{"formula": "PtPdRhSi", "sg": "C2/m", "case": "nonmagnetic calculation", "xc": "r2SCAN", "ρ [g/cm^3]": 12.69, "cohesive energy per atom [eV/atom]": 5.50, "DOS at EF [per eV per atom]": 0.566}
{"formula": "TmOBr", "sg": "P4/nmm", "xc": "r2SCAN", "ρ [g/cm^3]": 7.19, "decomposition energy (negative if stable) [meV/atom]": -75}